V2BiYO8 in I-4m2, No. 119 | HSE06 (on a learned potential's structures, which DFT didn't relax again where its forces were small, with any size correction from that potential's own relaxations, and in HSE06's lattice) | HSE06 diffusion barrier for interstitial copper along the most favourable path 0.064 eV
thortveitite (Sc2Si2O7), ion: Cu, by: interstitial, directions: 1 | a search for hops corrected in HSE06 (with a learned potential, which alone relaxed some or all structures) | HSE06 diffusion barrier for interstitial copper along the most favourable path 0.74 eV
TiBiO3Br in C2/m, No. 12 | HSE06 (on a learned potential's structures, which DFT didn't relax again where its forces were small, with any size correction from that potential's own relaxations, and in HSE06's lattice) | HSE06 diffusion barrier for interstitial copper along the most favourable path 0.241 eV
orthorhombic CaGeO3 perovskite, ion: Cu, by: interstitial, directions: 1 | a search for hops corrected in HSE06 (with a learned potential, which alone relaxed some or all structures) | HSE06 diffusion barrier for interstitial copper along the most favourable path 0.594 eV
TaLiO2 in P63/mmc, No. 194, ion: Cu, by: interstitial, directions: 1 | a search for hops corrected in HSE06 (with a learned potential, which alone relaxed some or all structures) | HSE06 diffusion barrier for interstitial copper along the most favourable path 0.165 eV
MnNaSi2O6 pyroxene, ion: Cu, by: interstitial, directions: 1 | a search for hops corrected in HSE06 (with a learned potential, which alone relaxed some or all structures) (remark: here with no correction for the supercell's size) | HSE06 diffusion barrier for interstitial copper along the most favourable path 0.82 eV
Ba3Ti3O12B2 in P-62m, No. 189 | HSE06 (on a learned potential's structures, which DFT didn't relax again where its forces were small, with any size correction from that potential's own relaxations, and in HSE06's lattice) | HSE06 diffusion barrier for interstitial copper along the most favourable path 2.038 eV
ordered BaZr0.25Ti0.75O3 in I4mm, No. 107 | HSE06 (on a learned potential's structures, which DFT didn't relax again where its forces were small, with any size correction from that potential's own relaxations, and in HSE06's lattice) | HSE06 diffusion barrier for interstitial copper along the most favourable path 0.698 eV
γ-TeO2, ion: Cu, by: interstitial, directions: 1 | a search for hops corrected in HSE06 (with a learned potential, which alone relaxed some or all structures) | HSE06 diffusion barrier for interstitial copper along the most favourable path 0.57 eV
V3Ca2O8 in C2/m, No. 12 | HSE06 (on a learned potential's structures, which DFT didn't relax again where its forces were small, with any size correction from that potential's own relaxations, and in HSE06's lattice) | HSE06 diffusion barrier for interstitial copper along the most favourable path 0.478 eV
ScVO3 in Ibca, ion: Cu, by: interstitial, directions: 1 | a search for hops corrected in HSE06 (with a learned potential, which alone relaxed some or all structures) | HSE06 diffusion barrier for interstitial copper along the most favourable path 0.308 eV
orthorhombic ZrCaO3 in Pnma, No. 62 | HSE06 (on a learned potential's structures, which DFT didn't relax again where its forces were small, with any size correction from that potential's own relaxations, and in HSE06's lattice) | HSE06 diffusion barrier for interstitial copper along the most favourable path 0.454 eV
pseudobrookite-type TiGa2O5 | a search for hops corrected in HSE06 (with a learned potential, which alone relaxed some or all structures) (remark: here with no correction for the supercell's size) | HSE06 diffusion barrier for interstitial copper along the most favourable path 1.063 eV
HfPbO3 in I4/m, No. 87 | a search for hops corrected in HSE06 (with a learned potential, which alone relaxed some or all structures) | HSE06 diffusion barrier for interstitial copper along the most favourable path 0.448 eV
Nb4Ba3O12 in P4/mmm, No. 123, ion: Cu, by: interstitial, directions: 1 | HSE06 (on a learned potential's structures, which DFT didn't relax again where its forces were small, with any size correction from that potential's own relaxations, and in HSE06's lattice) (remark: here with no correction for the supercell's size) | HSE06 diffusion barrier for interstitial copper along the most favourable path 0.271 eV
ScLuSiO5 in C2/c, No. 15, ion: Cu, by: interstitial, directions: 1 | a search for hops corrected in HSE06 (with a learned potential, which alone relaxed some or all structures) | HSE06 diffusion barrier for interstitial copper along the most favourable path 1.024 eV
CaHfO3 in R3c, ion: Cu, by: interstitial, directions: 1 | HSE06 (on a learned potential's structures, which DFT didn't relax again where its forces were small, with any size correction from that potential's own relaxations, and in HSE06's lattice) | HSE06 diffusion barrier for interstitial copper along the most favourable path 0.923 eV
Ca3Na2Si3O10 in C2/c, No. 15 | a search for hops corrected in HSE06 (with a learned potential, which alone relaxed some or all structures) | HSE06 diffusion barrier for interstitial copper along the most favourable path 0.946 eV
SrZrB2O6 in R-3, No. 148 | HSE06 (on a learned potential's structures, which DFT didn't relax again where its forces were small, with any size correction from that potential's own relaxations, and in HSE06's lattice) | HSE06 diffusion barrier for interstitial copper along the most favourable path 0.117 eV
ZrGeO4 in I41/a | a search for hops corrected in HSE06 (with a learned potential, which alone relaxed some or all structures) | HSE06 diffusion barrier for interstitial copper along the most favourable path 0.768 eV
Pr2Si2O7 in P21/c, No. 14 | HSE06 (on a learned potential's structures, which DFT didn't relax again where its forces were small, with any size correction from that potential's own relaxations, and in HSE06's lattice) | HSE06 diffusion barrier for interstitial copper along the most favourable path 0.186 eV
MnZnMg6O8 in P4/mmm, No. 123 | HSE06 (on a learned potential's structures, which DFT didn't relax again where its forces were small, with any size correction from that potential's own relaxations, and in HSE06's lattice) (remark: here with no correction for the supercell's size) | HSE06 diffusion barrier for interstitial copper along the most favourable path 0.575 eV
Ruddlesden–Popper Ti3Sr4O10 | HSE06 (on a learned potential's structures, which DFT didn't relax again where its forces were small, with any size correction from that potential's own relaxations, and in HSE06's lattice) | HSE06 diffusion barrier for interstitial copper along the most favourable path 0.151 eV
V2SiO5 in I41/amd, No. 141 | HSE06 (on a learned potential's structures, which DFT didn't relax again where its forces were small, with any size correction from that potential's own relaxations, and in HSE06's lattice) | HSE06 diffusion barrier for interstitial copper along the most favourable path 1.413 eV